Compound; Space group; Method; Result
CoNi3Zn; P2_1/m; r2SCAN; "plasma frequency ωp 5.20 eV; square root of the mean-square Fermi velocity 3.55 ×10⁵ m/s; resistivity–mean free path product (ρλ) 9.47 ×10⁻¹⁶ Ω m²; ωp,min 5.12 eV; Drude plasma energy (maximum over directions) 5.35 eV; ρ × λ (best axis) 8.03 ×10⁻¹⁶ Ω m²"
double perovskite Ba2MgMoO6; -; r2SCAN; "density of states effective mass for electrons 2.8 m_e; conduction-band effective DOS at 300 K 1.2e+20 per cm³; energy separation between the two lowest conduction bands 0.73 eV; effective mass (holes) 2.2 m_e; hole density-of-states effective mass 7.5 m_e; valence-band effective DOS at 300 K 5.2e+20 per cm³"